Simulation summary

[r2SCAN+rVV10] clean TiN(100), surface N atom (bonded to 5 Ti, and to Hf of the adsorbate; 0.2 Å above the adsorbate-free surface's top heavy atom) beside the adsorbed product of the step Hf(NEtMe)4 → Hf(NEtMe)3* + NEtMe*, adsorbate coverage of 0.86 per nm² (remark: the product may have lower forms): shortest N–Ti bond = 2.20 Å, longest N–Ti bond length = 2.25 Å, N–Hf(ads) bond length = 2.07 Å